Task: estimate the PBE result for SnSi2O6 in C2 (-2.4% biaxial strain in the (001) plane, other dimensions held).
Answer: strain energy 4.284 meV per atom and average in-plane stress (tensile positive) -1.760 GPa

Q: What does rigid-ion Morse (force field) give for Al4 O7 Sr1 in C2/c (-3.6% [100] uniaxial strain)?
A: The strain energy is 6.019 meV per atom and the tension-positive uniaxial stress is -4.320 GPa.

Task: estimate the PBE result for O2 Si1 in C2 ((001)-plane biaxial strain: +2%).
Answer: strain energy 4.764 meV per atom and average in-plane stress (tensile positive) 2.381 GPa

Task: estimate the PBEsol result for CuAu-I ordered GaInAs2 in P-4m2 (+0.5% biaxial strain in the (001) plane).
Answer: strain energy 0.346 meV per atom and average in-plane stress (tensile positive) 0.444 GPa

Q: What does PBEsol give for W5GeSi2 in Ima2 (-1.2% biaxial strain in the (100) plane)?
A: The strain energy is 7.289 meV per atom and the average in-plane stress (tensile positive) is -6.425 GPa.

Task: estimate the LDA result for Sc3InAlN5 in R3m (+3.6% biaxial strain in the (0001) plane).
Answer: strain energy 40.64 meV per atom and average in-plane stress (tensile positive) 16.34 GPa

Task: estimate the SevenNet-l3i5 (machine-learned potential) result for Al3 In1 O6 in Cm ((001)-plane biaxial strain: +0.8%).
Answer: strain energy 0.574 meV per atom and average in-plane stress (tensile positive) 1.130 GPa

Task: estimate the rev-vdW-DF2 result for graphite (C) in P63/mmc (-2.4% biaxial (0001) strain at constant perpendicular cell length).
Answer: strain energy 42.00 meV per atom and average in-plane stress (tensile positive) -33.65 GPa